First-principles data

adsorbate-free Ta(110), surface Ta atom (bonded to 10 Ta, and to Cl and W of the adsorbate; 0.1 Å above the adsorbate-free surface's top heavy atom) beside the adsorbed product of the step WCl4* → WCl3* + Cl* (earlier: WCl5 dissociates at its bond to Cl), coverage 0.81 × 10¹⁴ cm⁻² by r2SCAN on r2SCAN+rVV10 geometries (remark: the product may have lower forms) → ground-state Bader charge of Ta 0.31 e, net Bader charge of the core-ionized tantalum atom, core-hole charge included -0.42 e